When CsHg2InBr8 [No. 2] is calculated with r²SCAN+rVV10, the Vzz(Cs) is -1.90 ×10²¹ V/m², the asymmetry parameter η of the Cs EFG tensor is 0.33, the magnitude of e²qQ/h at the Cs site is 0.158 MHz, the highest-frequency Cs NQR line is 0.033 MHz, the Vzz(In) is -17.1 ×10²¹ V/m² and the asymmetry parameter η of the In EFG tensor is 0.08.
We ran r²SCAN+rVV10 on CsSnIBr2 [P4/mmm] and found that its Vzz(Cs) is 1.09 ×10²¹ V/m², its asymmetry parameter η of the Cs EFG tensor is 0.00, its magnitude of e²qQ/h at the Cs site is 0.090 MHz, its highest-frequency Cs NQR line is 0.019 MHz, its Vzz(Sn) is -1.81 ×10²¹ V/m² and its asymmetry parameter η of the Sn EFG tensor is 0.00.
We ran r²SCAN on SrLaGa3 [No. 63] and found that its Vzz(Sr) is 0.79 ×10²¹ V/m², its asymmetry parameter η of the Sr EFG tensor is 0.49, its magnitude of e²qQ/h at the Sr site is 5.84 MHz, its highest-frequency Sr NQR line is 0.954 MHz, its Vzz(La) is -2.23 ×10²¹ V/m² and its asymmetry parameter η of the La EFG tensor is 0.52.
When Cs5AcO4 [No. 12] is calculated with r²SCAN+rVV10, the Vzz(Ac) is 27.9 ×10²¹ V/m² and the asymmetry parameter η of the Ac EFG tensor is 0.44.
We ran r²SCAN+U on CeV2O5 [No. 63] and found that its Vzz(V) is 2.82 ×10²¹ V/m², its asymmetry parameter η of the V EFG tensor is 0.98, its magnitude of e²qQ/h at the V site is 3.54 MHz and its highest-frequency V NQR line is 0.681 MHz.
We ran r²SCAN on Fe5Ni6Zn [No. 71] and found that its Vzz(Zn) is -0.57 ×10²¹ V/m², its asymmetry parameter η of the Zn EFG tensor is 0.14, its magnitude of e²qQ/h at the Zn site is 1.69 MHz and its highest-frequency Zn NQR line is 0.504 MHz.
We ran r²SCAN on AgNi2S3 [No. 164] and found that its Vzz(Ag) is -2.99 ×10²¹ V/m², its asymmetry parameter η of the Ag EFG tensor is 0.00, its Vzz(S) is -4.44 ×10²¹ V/m², its asymmetry parameter η of the S EFG tensor is 0.83, its magnitude of e²qQ/h at the S site is 7.45 MHz and its highest-frequency S NQR line is 4.13 MHz.
We ran r²SCAN on CrFeNi [No. 107] and found that its Vzz(Ni) is -7.02 ×10²¹ V/m², its asymmetry parameter η of the Ni EFG tensor is 0.00, its magnitude of e²qQ/h at the Ni site is 27.5 MHz and its highest-frequency Ni NQR line is 13.7 MHz.